DFT results

Compound & Symmetry & Method & Remark & Electron effective mass [mₑ] \\
\hline
tetragonal Hg$_{2}$CdMgS$_{4}$ & I$\bar{4}$2m & HISS & - & 0.18 \\
rhombohedral LaH$_{2}$Br & R$\bar{3}$m & rev-vdW-DF2 & - & 2.90 \\
Al8P7As & R3m & DFT-r2SCAN & - & 0.32 \\
tetragonal Al$_{4}$Ga$_{3}$As$_{7}$ & I$\bar{4}$m2 & DFT-PBEsol & - & 0.08 \\
MgHg2Zn2Se5 & I-4m2 & HSEsol & - & 0.10 \\
tetragonal lead indium tantalate & P4/mmm & DFT-r2SCAN & doubtful & 0.48 \\
CuAgAl2Br8 & C2 & mBEEF & - & 0.44 \\
monoclinic Ca$_{4}$Sr$_{2}$TeSe$_{2}$S$_{3}$ & C2 & mTASK & doubtful & 0.42 \\